Simulation summary

At the LAK on r2SCAN geometries level, a Ga atom (bonded to 4 O; 2.74 Å from the defect) at an O vacancy (charge +2; the missing O was bonded to 3 Ga; nearest metals Ga at 2.1 Å, Ga at 2.6 Å, Ga at 2.7 Å, Ga at 2.9 Å and Ga at 3.8 Å) in amorphous GaZnO_x (Ga/Zn = 5/1) (remark: such values missed their lab check; a learned potential made the glass; includes a lasting rearrangement of the glass) shows a C_Q(⁷¹Ga) of 8.7 MHz. According to TASK, Sn on Ga's site near the interface of amorphous HfO2 on amorphous InGa3Zn2O8 (2.6 Å into the amorphous InGa3Zn2O8 from interface 1, at a site bonded to 4 O) (remark: one site in one model; shallow levels aren't counted) has a most stable charge state over the full E_F range of the a-InGa3Zn2O8 bandgap of 1 e.